First-principles data

[r2SCAN+D3(BJ)] monoclinic potassium tetrafluorocuprate(II) (K2CuF4) (space group P21/c, No. 14) (remark: doubtful): hole effective mass (harmonic mean over directions) = 7.178 m₀
[rev-vdW-DF2] monoclinic Mo4Se3Te5 (space group Pm, No. 6), external pressure of 4 GPa: volume = 22 Å3/atom